{"formula": "Mg3HfTi2N6", "sg": "C2/m, No. 12", "case": "C_N (site 2 of 2), 1 out of 18", "xc": "PET-OMat-S (machine-learned potential)", "substitution energy E_sub [eV]": 3.49}
{"formula": "Ca3SnSe4", "case": "(110) film, about 12 Å thick ({100} on the underlying cubic axes), with Cd for the outermost Ca", "xc": "optPBE-vdW", "theoretical band gap [eV]": 0.00}
{"formula": "LiCdPSe4", "sg": "I-4, No. 82", "case": "Pb_Li, 1 out of 5", "xc": "DFT-PBEsol", "theoretical maximum bandgap in the neighbourhood of the Fermi energy [eV]": 1.134, "theoretical energy gap between occupied and unoccupied states [eV]": 0.000}
{"formula": "RhCu2Al3", "sg": "P-3m1, No. 164", "xc": "DFT-r2SCAN", "E_form [eV atom⁻¹]": -0.56}
{"formula": "W2P3", "sg": "C2/m, No. 12", "xc": "DFT-r2SCAN", "shortest interatomic distance [Å]": 2.233}
{"formula": "Ta2VO6", "sg": "P42/mnm, No. 136", "case": "Co_Ta, 1 out of 8", "xc": "DFT-PBEsol", "remark": "not the ground state", "substitution energy E_sub [eV]": 3.62}
{"formula": "NbPd2Al3", "sg": "P4/mmm", "case": "(101) surface, 8.5 Å film", "xc": "DFT (LDA)", "WF [eV]": 4.39}
{"formula": "ScInGaN3", "sg": "P-3m1, No. 164", "case": "Si_N (next to 3 Ga and 3 In), 1 out of 24", "xc": "DFT-r2SCAN", "lattice parameter along the a axis [Å]": 3.203, "c-axis length [Å]": 15.55, "avg. dopant–NN distance (6 neighbors) [Å]": 2.429, "change in cell volume per atom [%]": 3.511}
{"formula": "KGdPdO3", "sg": "C2/m", "case": "(100) surface, 6.3 Å film", "xc": "DFT-r2SCAN", "maximum site-projected spin moment [μB]": 6.747}
{"formula": "Sn3GeSi10", "sg": "Cm", "case": "neutral Ge-on-Si antisite (site 2 of 10), 42-atom cell, from the pure elements", "xc": "DFT-r2SCAN", "formation energy E_f [eV]": -0.07}
{"formula": "BaAu2AgGa", "sg": "I-4m2", "case": "(100) surface, 6.7 Å film", "xc": "DFT-r2SCAN", "mean NN distance [Å]": 2.808, "film thickness (nucleus to nucleus) [Å]": 4.635, "shortest interatomic distance [Å]": 2.617}
{"formula": "BaNi3", "sg": "R-3m, No. 166", "xc": "DFT-HSE06", "remark": "doubtful: it includes the strain energy of another functional's geometry", "E_form [eV atom⁻¹]": 0.10}
{"formula": "Ta2NbMoC3", "sg": "R3m, No. 160", "xc": "DFT-HSE06", "density of electronic states g(E) within roughly 0.4 eV on either side of the Fermi level [states/eV per atom]": 0.351}
{"formula": "CoAgCu4", "sg": "P4mm, No. 99", "xc": "DFT-PBEsol", "lowest ω_opt(Γ) (< 0 if imaginary) [cm^-1]": 79.06}
{"formula": "In5SnSe6", "sg": "P-1", "case": "close pair", "xc": "DFT-HSE06", "remark": "doubtful: it includes the strain energy of another functional's geometry", "pair interaction energy (negative = attractive) [eV]": -0.254}
{"formula": "Ca2LaAu2", "case": "(101)-cut slab, ~8 Å thick, indexed on the ordered crystal's axes, outermost Ca replaced by Ba", "xc": "DFT-PBEsol", "WF [eV]": 2.60}
{"formula": "Mn4PSb3", "sg": "Pm, No. 6", "xc": "PBEsol+DMFT", "largest long-lived d-shell local moment in the paramagnetic state [μB]": 2.268, "largest instantaneous d-shell moment m_inst [μB]": 2.768}
{"formula": "Y2PtSi3", "sg": "P6/mmm, No. 191", "case": "Co_Pt, 1 out of 4", "xc": "DFT-PBEsol", "substitution energy E_sub [eV]": 1.23}
{"formula": "CaPdBi", "case": "(110) film, about 7 Å thick, with Y for the outermost Ca", "xc": "DFT-PBEsol", "mean NN distance [Å]": 2.818, "z_max − z_min of the atomic positions [Å]": 4.995, "first-neighbor distance from a substitutional site to the film's host atoms [Å]": 2.797}
{"formula": "iron trigallide (FeGa3)", "sg": "P42/mnm, No. 136", "case": "Mn_Ga (3-fold site), 1 out of 24", "xc": "r2SCAN+rVV10", "remark": "doubtful", "net magnetic moment of the simulation cell (spin only) [μB]": 6, "maximum site-projected spin moment [μB]": 4.005}
{"formula": "Ba4SrCa2", "sg": "R-3m, No. 166", "case": "Ta_Ca, x_Ta = 25%", "xc": "DFT-r2SCAN", "density of electronic states g(E) within roughly 0.4 eV on either side of the Fermi level [states/eV per atom]": 1.484}
{"formula": "Sr2HfSnO6", "sg": "P21/c, No. 14", "case": "Sn_Sr (q = 0), 40-atom supercell, elemental reference states", "xc": "rev-vdW-DF2", "remark": "doubtful: it includes the strain energy of another functional's geometry", "formation energy E_f [eV]": 4.71}
{"formula": "Rh4Co", "sg": "R-3m, No. 166", "xc": "BEEF-vdW", "density of electronic states g(E) within roughly 0.2 eV on either side of the Fermi level [states/eV per atom]": 1.307, "spin polarization near the Fermi level [%]": -10.43, "maximum site-projected spin moment [μB]": 1.735}
{"formula": "K2NaInP2", "sg": "C2/c", "xc": "DFT-r2SCAN", "theoretical maximum bandgap in the neighbourhood of the Fermi energy [eV]": 1.653, "theoretical energy gap between occupied and unoccupied states [eV]": 1.653}